First-principles data

According to r2SCAN ΔSCF on r2SCAN+rVV10 geometries, a Hf atom (in C12H33HfN4; bonded to 4 N, and to 2 O of the surface) of reacted Hf(NEtMe)4 (turned into C12H33HfN4 (with H from the slab, on Hf and O)) on hydroxylated (-111) surface of monoclinic HfO2 (2.3 terminal OH/nm², 2.3 bridging OH/nm², 2.3 H2O/nm²) (adsorbed at an areal density of 0.76/nm²) (remark: its lab check passed, but had no case like this; other products may be lower; less sure for a transition metal in a compound) has a ΔBE(Hf 4f7/2) vs. the substrate peak of -0.12 eV, an initial-state Hf 4f7/2 chemical shift referenced to the substrate signal of -0.09 eV and a Hf 4f7/2 XPS shift due to final-state effects, measured from the substrate's own peak of -0.03 eV.